First-principles data

* Ag3CuMg4Sb4 (space group I-4m2, tetragonal), temperature: 300: HSE06 Γ_4ph/Γ_total of heat-carrying modes (300 K, BTE, HSE06) 17.9 %, phonon mean free path at 50% cumulative lattice thermal conductivity at 300 K (BTE, HSE06) 9.0 nm
* IrV(BO3)2 (space group R-3), temperature: 300, grain: 50: HSE06 Γ_4ph/Γ_total of heat-carrying modes (300 K, BTE, HSE06) 2.0 %, phonon mean free path at 50% cumulative lattice thermal conductivity at 300 K (BTE, HSE06) 137.7 nm, HSE06 lattice thermal conductivity for 50 nm grains normalized to the bulk value at 300 K 32 %
* NiCu3O4 (space group C2/m, monoclinic), temperature: 300: HSE06 Γ_4ph/Γ_total of heat-carrying modes (300 K, BTE, HSE06) 6.7 %, phonon mean free path at 50% cumulative lattice thermal conductivity at 300 K (BTE, HSE06) 130.9 nm, κL enhancement of the isotopically pure crystal over natural abundance at 300 K in HSE06 3.9 %
* TaPt2FeO8 (space group Immm, orthorhombic), temperature: 300: HSE06 Γ_4ph/Γ_total of heat-carrying modes (300 K, BTE, HSE06) 5.3 %, phonon mean free path at 50% cumulative lattice thermal conductivity at 300 K (BTE, HSE06) 103.2 nm